Q: What does HSE06 give for Al2 Ba1 Cu2 Mg1 [P-3m1]?
A: The lowest ω_opt(Γ) (< 0 if imaginary) is 73.37 cm^-1.

Q: What does r²SCAN give for Br3 Cl1 H3 I2 Li3 [Cm]?
A: The static dielectric constant κ is 5.0.

Task: estimate the GW (G0W0 from r2SCAN) result for ScSnTe3 [P-31m].
Answer: computed bandgap energy 1.14 eV

Task: estimate the B3PW91 result for Al2 As3 Ga1 [Imm2].
Answer: computed bandgap energy 2.51 eV

Q: What does HSE06 give for Mg3N2 [P63/mmc] (-2.25% biaxial strain in the (0001) plane)?
A: The relative change in the (0001) interplanar spacing is 1.035 %.

Task: estimate the LDA result for La2SbTe [R-3m].
Answer: V/N 32.5 Å³/atom

Task: estimate the HSE06 result for As1 Au1 Ca2 [Fm-3m].
Answer: computed bandgap energy 0.40 eV

Q: What does PBEsol give for HP3-SiS2?
A: The Hill-averaged shear modulus GH is 19.24 GPa, the Hill-averaged Young's modulus is 46.61 GPa, the elastic stiffness c11 is 54.37 GPa, the elastic stiffness c12 is -3.29 GPa and the elastic stiffness c13 is 26.34 GPa.

Q: What does PBEsol give for V2GaN [P63/mmc]?
A: The V/N is 11.4 Å³/atom.

Q: What does r²SCAN give for S2 Se4 Te1 Zn7 [Cm]?
A: The conduction-band effective mass is 0.14 m0.

Task: estimate the PET-OMat-S (machine-learned potential) result for As2 Ga1 In5 Sb4 [P3m1].
Answer: elastic stiffness c44 17.22 GPa, νH 0.293, empirically predicted hardness HV 2.882 GPa, longitudinal sound speed in the polycrystalline material 3.498 km s⁻¹, polycrystalline shear wave velocity 1.893 km s⁻¹ and θD from the mean sound velocity 195.5 K

Q: What does PBEsol+SOC give for SrIr3B2 [P6/mmm] (on the lattice of BaIr3B2)?
A: The mean density of states in a window of roughly ±0.2 eV centred on EF is 0.183 states/eV per atom.